one Ga atom on free-standing monolayer 1T-PtS2 with two S vacancies, one in each face and as close as they can be, where it lands
functional: r2SCAN+rVV10
remark: this method missed its lab check
distance from the sheet's mid-plane: 2.25 Å

elementary step CH3C(CH3)NC(CH3)N* → CH3C(CH2)NC(CH3)N* + H* at the Al/Ni-terminated (110) surface of NiAl
functional: optB88-vdW//rev-vdW-DF2
remark: not checked against measurements
reaction energy for separately adsorbed reactants and products: 0.04 eV

H-terminated Si(111) (one H per surface Si atom), etch step (*Si)Ge(OH)3 + HF(g) → *SiH + GeF(OH)3(g) (HF breaking the last Ge-Si back bond), lateral cell size: 1.15 nm²
functional: RPBE//r2SCAN+rVV10
remark: r2SCAN+rVV10 missed its lab check on barriers
activation barrier relative to the adsorbed reactants: 2.09 eV
transition-state energy relative to the separated reactants: 1.74 eV
transition-state energy relative to the adsorbed products: 1.97 eV

Si–O bond cleavage in SiF3-OSi(OSiH3)3 (a cluster model of SiO2) by H3PO4 in aqueous solution, 1 M etchant, 3 more waters treated explicitly, associative channel
functional: ωB97M-V/SMD//B3LYP-D4
remark: this method missed its lab check
relative Gibbs energy of the pre-reactive complex (25 °C, separated reactants as zero): 18.7 kJ mol⁻¹
ΔG of the first intermediate (adduct) vs. separated reactants at 25 °C: 12.5 kJ mol⁻¹
Gibbs free energy of the second intermediate (adduct) relative to the separated reactants at 25 °C: 38.6 kJ mol⁻¹
ΔG(separated reactants → Si-O cleavage TS3) at 25 °C: 46.7 kJ mol⁻¹
free energy of the product complex with respect to the isolated reactants at 25 °C: 28.0 kJ mol⁻¹

gas-phase reaction SiHMe3 + H2O → SiHMe2(OH) + CH4
functional: PBE0-D3(BJ)
magnitude of the imaginary frequency at the transition state: 1050 cm⁻¹
breaking O-H bond length in the transition state: 1.112 Å
breaking Si-C bond length in the transition state: 2.249 Å
d(C-H) of the forming bond in the transition state: 1.494 Å
d(Si-O) of the forming bond in the transition state: 1.912 Å

silanol-terminated SiO2(101) in the α-cristobalite structure, αOH = 4.9 OH/nm² (single silanols only), reaction O-H* + Mn(EtCp)2 → O-Mn(EtCp)* + EtCpH (first ligand exchange), 1.63 nm² simulation cell
functional: RPBE//r2SCAN+rVV10
remark: not checked against measurements; the gas's spin state is unsure
precursor-state adsorption energy before reaction (negative = bound): -0.52 eV
energy of the separated products relative to the separated reactants: -0.12 eV
energy change from the separated reactants to the separated products, at the energetically preferred site found: -0.30 eV
ΔE_rxn from the separated reactants to the adsorbed products, prior to desorption: 0.18 eV

decomposition of adsorbed SiH2OC(CF3)(CHC(CF3)(O)) to adsorbed hfac and SiH2 on Ir(111), hfac: hexafluoroacetylacetonate
functional: rev-vdW-DF2
remark: not checked against measurements; a pose with a barely broken bond is lower
reaction energy for separately adsorbed reactants and products: 0.20 eV

bare rutile TiO2(110), ordered monolayer of the thiol C18H38S (R-SH → RS* + H*, R = octadecyl, H* on a surface anion), packing density 3.49 molecules/nm², 2 per supercell
functional: BEEF-vdW on rev-vdW-DF2 geometries
remark: this kind of calculation missed its lab check; sensitive to the slab's thickness; such changes were mostly too negative; protons moved, so the layer isn't quite the equation's product
work function change upon coating (vacuum level shift, no band bending): -1.09 eV